Calculated properties

| Formula | Case | Functional | Remark | Result |
|---|---|---|---|---|
| In-Ga-Zn oxide (amorphous, 5:1:3 metal atomic ratio) | Zn atom (neighbours O at 1.93, 1.96, 1.99 and 2.00 Å; nearest metal Zn at 2.94 Å; 2.61 Å from the defect) at interstitial H (charge +1; as a hydroxyl; nearest metals Zn at 2.6 Å, In at 2.8 Å, Zn at 2.8 Å, In at 2.9 Å and Ga at 3.0 Å) | r2SCAN ΔSCF | not checked against measurements; a learned potential made the glass; includes a lasting rearrangement of the glass; without the cell's charged background, about 0.2 eV higher per unit of positive charge | core-level Zn 2p binding-energy shift (relative to its element's mean in the defect-free film) 0.16 eV |
| amorphous In-Zn-O with In:Zn = 1:3 | Zn atom (neighbours O at 2.00, 2.01 and 2.02 Å; H at 1.67 Å; nearest metal Zn at 2.80 Å; 1.67 Å from the defect) at interstitial H (charge -1; as H on metal; nearest metals Zn at 1.7 Å, Zn at 1.7 Å, Zn at 2.5 Å, Zn at 2.7 Å and Zn at 2.8 Å) | LAK ΔSCF on r2SCAN geometries | not checked against measurements; a learned potential made the glass; usually not the lowest form at this charge; without the cell's charged background, about 0.2 eV higher per unit of positive charge | core-level Zn 2p binding-energy shift (relative to its element's mean in the defect-free film) -0.04 eV |
| InGaZnO4 in the amorphous phase | Zn atom (neighbours O at 1.90, 1.93, 1.98 and 2.03 Å; nearest metal Ga at 2.99 Å; 2.45 Å from the defect) at interstitial H (charge +1; as a hydroxyl; nearest metals Ga at 2.3 Å, Zn at 2.5 Å, Zn at 2.5 Å, In at 2.6 Å and Zn at 2.7 Å) | HSE06 ΔSCF on r2SCAN geometries | not checked against measurements; a learned potential made the glass; without the cell's charged background, about 0.2 eV higher per unit of positive charge | core-level Zn 2p binding-energy shift (relative to its element's mean in the defect-free film) 0.05 eV |
| ZnO | H interstitial (H_{i}), charge +1, atom: Zn with 4 O at 1.91 to 2.26 Å and 3 Zn at 2.74 Å, 2.1 Å from the defect | HSE06 ΔSCF on r2SCAN geometries | such values missed their lab check, which had only other elements | core-level Zn 2p binding-energy shift (relative to the perfect crystal) 1.13 eV |
| In-Ga-Zn oxide (amorphous, 3:1:1 metal atomic ratio) | Zn atom (neighbours O at 1.94, 2.01 and 2.05 Å; H at 1.64 Å; nearest metal In at 3.10 Å; 1.64 Å from the defect) at an O vacancy holding one H (charge -1; as H on metal; the missing O was bonded to 2 In and 2 Zn; nearest metals Ga at 1.6 Å, In at 1.6 Å, Zn at 2.1 Å, Ga at 3.2 Å and Zn at 3.4 Å) | LAK ΔSCF on r2SCAN geometries | not checked against measurements; a learned potential made the glass; it may ionize in a larger cell; metals trap two of the electrons, and in HSE06 such forms are almost never as stable as charge +1; without the cell's charged background, about 0.2 eV higher per unit of positive charge | core-level Zn 2p binding-energy shift (relative to its element's mean in the defect-free film) -0.22 eV |
| amorphous In-Ga-Zn oxide (In:Ga:Zn = 1:1:2) | metal with a share of the trapped electrons at interstitial H (charge -1; with two electrons trapped on metals) | HSE06 ΔSCF on r2SCAN geometries | not checked against measurements; a learned potential made the glass; without the cell's charged background, about 0.2 eV higher per unit of positive charge; some sites may ionize in a larger cell; some sites include a lasting rearrangement of the glass; most sites are probably less stable than at charge +1 | core-level Zn 2p binding-energy shift (relative to its element's mean in the defect-free film, mean over 8 sites where that is Zn) 0.02 eV; core-level Zn 2p binding-energy shift (relative to its element's mean in the defect-free film, lowest of 8 sites where that is Zn) -0.28 eV; core-level Zn 2p binding-energy shift (relative to its element's mean in the defect-free film, highest of 8 sites where that is Zn) 0.26 eV |
| In-Ga-Zn oxide (amorphous, 1:3:2 metal atomic ratio) | Zn atom (neighbours O at 2.01, 2.02, 2.07, 2.13 and 2.25 Å; nearest metal Zn at 2.68 Å), defect-free, quenched sample 4 | r2SCAN ΔSCF | not checked against measurements; a learned potential made the glass | core-level Zn 2p binding-energy shift (relative to its element's mean in the defect-free film) -0.20 eV |
| amorphous In-Zn-O with In:Zn = 1:5 | Zn atom (with a share of the trapped electrons; neighbours O at 1.91, 1.97 and 2.32 Å; nearest metal Zn at 2.48 Å; 4.25 Å from the defect) at interstitial H (charge -1; as a hydroxyl; nearest metals Zn at 2.4 Å, Zn at 2.5 Å, In at 2.6 Å, Zn at 2.7 Å and In at 2.9 Å) | r2SCAN ΔSCF | not checked against measurements; a learned potential made the glass; it may ionize in a larger cell; metals trap two of the electrons, and in HSE06 such forms are almost never as stable as charge +1; without the cell's charged background, about 0.2 eV higher per unit of positive charge | core-level Zn 2p binding-energy shift (relative to its element's mean in the defect-free film) -0.17 eV |
| amorphous Ga-Zn-O with Ga:Zn = 1:1 | Zn atom (neighbours O at 1.97, 2.01 and 2.11 Å; H at 1.66 Å; nearest metal Zn at 2.64 Å; 1.66 Å from the defect) at interstitial H (charge -1; as H on metal; nearest metals Zn at 1.7 Å, Zn at 1.9 Å, Zn at 2.3 Å, Zn at 2.8 Å and Zn at 3.0 Å) | r2SCAN ΔSCF | not checked against measurements; a learned potential made the glass; usually not the lowest form at this charge; includes a lasting rearrangement of the glass; without the cell's charged background, about 0.2 eV higher per unit of positive charge | core-level Zn 2p binding-energy shift (relative to its element's mean in the defect-free film) 0.40 eV |
| In-Ga-Zn oxide (amorphous, 1:2:1 metal atomic ratio) | Zn atom (neighbours O at 1.92, 2.04 and 2.05 Å; H at 1.61 Å; nearest metal Ga at 3.00 Å; 1.61 Å from the defect) at interstitial H (charge -1; as H on metal; nearest metals Zn at 1.6 Å, In at 2.2 Å, Ga at 2.2 Å, Ga at 3.3 Å and Zn at 3.6 Å) | r2SCAN ΔSCF | not checked against measurements; a learned potential made the glass; usually not the lowest form at this charge; includes a lasting rearrangement of the glass; without the cell's charged background, about 0.2 eV higher per unit of positive charge | core-level Zn 2p binding-energy shift (relative to its element's mean in the defect-free film) -0.07 eV |